Computed values

Crystal; Case; Functional; Remark; Solute energy at the fracture surface, left in place after cleavage, relative to substitutional solution in bulk Mo (negative = segregates) [eV]
S in bcc Mo at the Σ = 3 symmetric tilt boundary, GB plane (112), rotation axis [1-10]; A = 0.73 nm² per solute; DFT (r2SCAN); not checked against measurements; -3.82